First-principles data

| crystal | case | functional | remark | Rh 3d5/2 core-level binding energy relative to E<sub>F</sub> (calibrated against one experimental peak) [eV] | Rh 3d5/2 relative binding energy (substrate line set to zero) [eV] | initial-state contribution to the Rh 3d5/2 core-level shift relative to the substrate peak [eV] | Rh 3d5/2 XPS shift due to final-state effects, measured from the substrate's own peak [eV] |
|---|---|---|---|---|---|---|---|
| clean Rh(111) surface | surface Rh atom (bonded to 9 Rh, and to Cl of the adsorbate; level with the adsorbate-free surface's top heavy atom; one of 8 alike) beside reacted PCl3 (split into P (on Rh) and 3 × Cl (on Rh)), areal coverage of 1.01 per square nanometer | r²SCAN ΔSCF on r²SCAN+rVV10 geometries | its lab check passed, but had no case like this; other products may be lower | 306.88 | -0.34 | -0.40 | 0.06 |